{"compound": "ScV2", "space_group": "P6/mmm", "method": "DFT (LDA)", "DOS within ~0.2 eV of E_F [states/eV per atom]": 1.135, "⟨v_F⟩ [10⁵ m/s]": 2.590}
{"compound": "TaVMg2N4", "space_group": "#10", "method": "DFT-PBEsol", "average distance from the V site to its 6 nearest neighbors [Å]": 2.091}
{"compound": "ZrNbGe2O8", "space_group": "#111", "method": "DFT-HSE06", "DOS within ~0.4 eV of E_F [states/eV per atom]": 0.105}
{"compound": "Mo2N", "space_group": "I41/amd", "method": "DFT-r2SCAN", "reflectivity R(λ = 589 nm) [%]": 56.57, "RI at 589 nm": 4.514, "RI at 193 nm": 1.577}
{"compound": "MgHg2SSe2", "space_group": "P3m1", "method": "PET-OMat-S (machine-learned potential)", "volume [Å3/atom]": 22.5}
{"compound": "infinite-layer NiLaO2", "method": "HSEsol", "volume [Å3/atom]": 12.8}
{"compound": "SnNi2Ir", "space_group": "#123", "method": "DFT-PBEsol", "volume [Å3/atom]": 13.5}
{"compound": "Ti4O5", "space_group": "#87", "system": "uniaxial strain ε = +2% along [001]", "method": "DFT-r2SCAN", "DOS within ~0.2 eV of E_F [states/eV per atom]": 0.401, "strain energy per atom [meV atom⁻¹]": 5.295, "uniaxial tensile stress (negative in compression) [GPa]": 8.359}
{"compound": "InAl3N3P", "space_group": "Cm", "method": "DFT-PBEsol", "volume [Å3/atom]": 15.1}
{"compound": "Cu2SiTe3", "space_group": "Cm", "system": "Imm2 order", "method": "BEEF-vdW", "remark": "doubtful: it includes the strain energy of another functional's geometry", "energy difference ΔE with respect to the Cc ordered configuration [meV atom⁻¹]": 2.216}
{"compound": "Ni12V2Si7", "space_group": "#147", "method": "DFT-r2SCAN", "ΔH_f [eV atom⁻¹]": -0.49}
{"compound": "Ni6PdIr2Pt3", "space_group": "#25", "method": "GAM", "calculated energy gap [eV]": 0.00}
{"compound": "MnCaAsH", "space_group": "#129", "system": "under 15 GPa pressure", "method": "DFT-HSE06", "DOS within ~0.2 eV of E_F [states/eV per atom]": 0.182, "spin polarisation near the Fermi level [%]": -30.75, "highest spin magnetic moment among all atomic sites [μ_B]": 2.649}
{"compound": "GaCrB2O6", "space_group": "#148", "method": "PBEsol+DMFT", "maximum dynamically screened moment of a d shell in the paramagnetic state [μ_B]": 2.966, "largest instantaneous d-electron local moment [μ_B]": 3.095}
{"compound": "Sc3CP", "space_group": "Cmcm", "method": "DFT-r2SCAN", "volume [Å3/atom]": 16.6}
{"compound": "V3TaTi2C4", "space_group": "#164", "system": "under 12 GPa pressure", "method": "DFT-r2SCAN", "calculated energy gap [eV]": 0.00}